DFT results

With HSE06, we obtain for monoclinic La$_4$NiS$_7$ (C2/m) a computed band-gap energy of 1.23 eV.

Calculations on Cs2BaV2O7 (R-3m) with HSE06 yield a computed band-gap energy of 5.09 eV.

Calculations on monoclinic Zr$_3$NiGe$_3$ (C2/m) with HSE06 yield a computed band-gap energy of 0.00 eV.

Calculations on tetragonal Sr$_2$Rh$_3$CuSn$_4$ (P-4m2) with r2SCAN yield a computed band-gap energy of 0.00 eV.

In the lab, CdSe (phase not stated) shows a band gap of 1.74 eV (bulk material). With GW (G0W0 from HSE06), we obtain for CdSe (Fm-3m) a computed band-gap energy of 0.59 eV.

With r²SCAN+rVV10, we obtain for triclinic C$_{12}$H$_{11}$BrN$_2$O (P-1) a computed band-gap energy of 2.25 eV.

Calculations on rhombohedral CsRb$_2$SbCl$_6$ (R3) with HSE06 yield a computed band-gap energy of 4.52 eV.

Calculations on tetragonal Eu$_2$CuN$_2$ (I4/mmm) with r2SCAN yield a computed band-gap energy of 0.00 eV.